Simulation summary

PBE predicts that KNaNb2O6 (space group R3m) (+2.4% shear strain between [0001] and [1-100]) has a strain energy per atom of 0.364 meV/atom and a shear stress of 0.455 GPa.
PBE predicts that BeY2P2S (space group P-6m2) has a volume of 25.1 Å3/atom.
PET-OMat-S (machine-learned potential) predicts that PtZnOSe (space group R3m) has a single-crystal elastic constant C44 of 22.66 GPa and a VRH Poisson's ratio of 0.405.
SevenNet-0 (machine-learned potential) gives Ba3Mg2HgB3O9F3 (space group R3) a volume of 14.7 Å3/atom.
PBE predicts that Sc3InN4 (space group P4/mmm) has a single-crystal elastic constant C33 of 316.4 GPa, a single-crystal elastic constant C44 of 139.1 GPa, a VRH Poisson's ratio of 0.219, a longitudinal wave velocity of the polycrystalline aggregate of 8.224 km s⁻¹, a shear sound speed (polycrystalline) of 4.932 km s⁻¹ and a Debye temperature from elastic constants of 710.8 K.
GFN1-xTB (tight binding) predicts that RuCo2NiSi8 (space group Cmmm) (-1% biaxial strain in the (001) plane) (remark: doubtful: it relaxed to a cell whose proportions differ from the given one's by over 8%) has a volume of 14.6 Å3/atom.
r2SCAN predicts that Fe2MnAs2O10 (space group Fddd) has a magnetic moment of 0.87 μ_B/atom.
r²SCAN+rVV10 gives B2 rhodium aluminide (space group Pm-3m) a volume of 13.2 Å3/atom.
PET-OMat-S (machine-learned potential) gives Hf2TiCN2 (space group Imm2) an isotropic shear modulus μ (Hill approximation) of 157.0 GPa, a Young's modulus (Voigt–Reuss–Hill average) of 388.2 GPa, a VRH Poisson's ratio of 0.236, a longitudinal wave velocity of the polycrystalline aggregate of 6.469 km s⁻¹, a shear sound speed (polycrystalline) of 3.802 km s⁻¹ and a Debye temperature from elastic constants of 558.5 K.
SevenNet-0 (machine-learned potential) gives TaSi2C3 (space group P3m1) (remark: without LO-TO splitting) a highest-frequency Γ mode without LO–TO splitting of 824 cm⁻¹.
rev-vdW-DF2 predicts that PbGeO2 (space group Cm) (at 0.5 GPa) has a unit cell dimension a of 4.957 Å, a unit cell dimension b of 4.843 Å, a c of 11.46 Å, a mass density of 7.534 g/cm^3, an average nearest-neighbor distance of 2.001 Å and a minimum first-shell distance around Ge of 1.904 Å.
MACE-MPA-0 (machine-learned potential) predicts that Pb2ZrHfO6 (space group P4mm) has a volume of 14.9 Å3/atom.